Computed values

According to HSE06 ΔSCF on r2SCAN+rVV10 geometries, a surface Zn atom (bonded to 3 O, and to O of the adsorbate; 1.6 Å below the adsorbate-free surface's top heavy atom) beside intact adsorbed iPrOH on clean surface of InGaZnO4 in the amorphous phase (coverage 0.86 per nm²) (remark: its lab check passed, but had no case like this; one small patch, and a learned potential made the glass) has a core-level Zn 2p3/2 binding-energy shift (relative to the substrate's own line) of 0.31 eV. According to r2SCAN ΔSCF on r2SCAN+rVV10 geometries, a surface Zn atom (bonded to 3 O, and to F of the adsorbate; 1.2 Å below the adsorbate-free surface's top heavy atom) beside reacted HF (split into F (on Zn) and H (on O)) on hydroxylated w-ZnO(0001) with a bridging OH coverage of 5.6 nm⁻² (coverage 0.92 per nm²) (remark: its lab check passed, but had no case like this; the slab has an unscreened polarization field; the slab's own field lowers the top's lines by roughly 0.2 eV against the substrate's; other products may be lower) has a core-level Zn 2p3/2 binding-energy shift (relative to the substrate's own line) of 0.20 eV and an initial-state part of the Zn 2p3/2 shift (relative to the substrate's own line) of -0.15 eV.